Simulation summary

AgCu2SbS4 (space group I-42m) / DFT-r2SCAN / imaginary part of the interband dielectric function at 3 eV: 8.7 / imaginary part of the interband dielectric function at 5 eV: 5.9
Pd3Cd2In (space group Cmmm) / DFT-r2SCAN / imaginary part of the interband dielectric function at 0.5 eV: 44 / imaginary part of the interband dielectric function at 0.75 eV: 12 / imaginary part of the interband dielectric function at 1 eV: 5.3 / imaginary part of the interband dielectric function at 1.25 eV: 3.0 / imaginary part of the interband dielectric function at 1.5 eV: 2.1 / imaginary part of the interband dielectric function at 2 eV: 4.0
Y6Bi3SbSe2 (space group C2/m) / r2SCAN+rVV10 / imaginary part of the interband dielectric function at 3 eV: 11 / imaginary part of the interband dielectric function at 5 eV: 9.4
Ca5Pd4Ag (space group P4/mmm) / DFT-r2SCAN / imaginary part of the interband dielectric function at 3 eV: 4.2 / imaginary part of the interband dielectric function at 5 eV: 3.4
Ca3AgAl3 (space group C2/m) / DFT-r2SCAN / imaginary part of the interband dielectric function at 0.5 eV: 62 / imaginary part of the interband dielectric function at 0.75 eV: 40 / imaginary part of the interband dielectric function at 1 eV: 28 / imaginary part of the interband dielectric function at 1.25 eV: 26 / imaginary part of the interband dielectric function at 1.5 eV: 23 / imaginary part of the interband dielectric function at 2 eV: 13
Nb5SiB2 (space group I4/mcm) / DFT-r2SCAN / imaginary part of the interband dielectric function at 3 eV: 17 / imaginary part of the interband dielectric function at 5 eV: 13
ScCo (space group Pm-3m) / DFT-r2SCAN / imaginary part of the interband dielectric function at 3 eV: 18 / imaginary part of the interband dielectric function at 5 eV: 11
Y3Ir7Zn2 (space group R-3m) / DFT-r2SCAN / imaginary part of the interband dielectric function at 3 eV: 14 / imaginary part of the interband dielectric function at 5 eV: 6.8
VNi9Si2 (space group P4/mmm) / DFT-r2SCAN / imaginary part of the interband dielectric function at 3 eV: 13 / imaginary part of the interband dielectric function at 5 eV: 7.4
La2ScAu3Al4 (space group P-4m2) / DFT-r2SCAN / imaginary part of the interband dielectric function at 0.5 eV: 57 / imaginary part of the interband dielectric function at 0.75 eV: 32 / imaginary part of the interband dielectric function at 1 eV: 31 / imaginary part of the interband dielectric function at 1.25 eV: 32 / imaginary part of the interband dielectric function at 1.5 eV: 22 / imaginary part of the interband dielectric function at 2 eV: 16
Pt6CuIn (space group P4/mmm) / DFT-r2SCAN / imaginary part of the interband dielectric function at 3 eV: 12 / imaginary part of the interband dielectric function at 5 eV: 5.2
Ba2MgPt2Sn3 (space group Cm) / DFT-r2SCAN / imaginary part of the interband dielectric function at 3 eV: 11 / imaginary part of the interband dielectric function at 5 eV: 5.8